Simulation summary

decomposition of surface-bound HCOOH to surface-bound HCOO and H on Mo(110) with 10.7 coadsorbed F atoms per nm², supercell area of 1.12 nm²
functional: rev-vdW-DF2
remark: this method missed its lab check on clean surfaces' barriers; the layer has a lower arrangement that the search missed; the barrier may be too high, as the path starts above the reactants' lowest state
ΔEa,app (covered − clean), with gas-phase reference states: 0.51 eV

bond cleavage in N2O* yielding N2* and O* on the (0001) facet of Ru after preadsorption of 1.9 C5H4Et per nm², supercell area of 1.59 nm²
functional: RPBE//rev-vdW-DF2
remark: the barrier may be too high, as the path starts above the reactants' lowest state; the saddle has no imaginary mode on a rigid slab; the saddle is mainly another motion than the bond's breaking; the clean surface's value is doubtful; the clean surface's cell may differ in width
ΔEa,app (covered − clean), with gas-phase reference states: 0.68 eV